r2SCAN+rVV10 predicts that O/Rh(111) with 5.4 O atoms nm⁻² adsorbed on the originally clean surface (0.75 nm² slab cell) (remark: from a provisional projection; r2SCAN+rVV10's magnetism here may be an artefact) has a pre-modification mean ICOHP of the Rh-Rh back bonds that survive, at surface Rh that becomes bonded to 1 added O of -1.27 eV and a final-state average ICOHP of the unbroken back bonds to Rh of surface Rh atoms having 1 added O neighbours of -1.12 eV.